Q: What does optB88-vdW//rev-vdW-DF2 give for SiH3Cl adsorbed on Mo/Si-terminated tetragonal MoSi2(110) (remark: the same calculation in rev-vdW-DF2 missed its lab check on binding energies)?
A: The Gibbs adsorption energy within the harmonic approximation at 200 °C and 10 Pa is -0.32 eV, the Gibbs adsorption energy within the harmonic approximation at 300 °C and 10 Pa is -0.07 eV and the Gibbs adsorption energy within the harmonic approximation at 400 °C and 10 Pa is 0.17 eV.

Task: estimate the rev-vdW-DF2 result for BH2F adsorbed on the Mo (111) facet (remark: this method missed its lab check on binding energies).
Answer: Gibbs adsorption energy within the harmonic approximation at 200 °C and 10 Pa -0.73 eV, Gibbs adsorption energy within the harmonic approximation at 300 °C and 10 Pa -0.48 eV and Gibbs adsorption energy within the harmonic approximation at 400 °C and 10 Pa -0.22 eV